Calculated properties

Li2Ti3O6 (space group I41/amd) by r2SCAN => 555 nm reflectivity contrast between light polarizations 40 points
YAl2C2 (space group P-3m1) by r2SCAN => 555 nm reflectivity contrast between light polarizations 37 points